DFT results

We ran DD-RSH-CAM with spin-orbit coupling on Bi2MoO6 [Pca21, #29] and found that its computed DD-RSH-CAM minimum direct gap minus fundamental gap is 0.02 eV.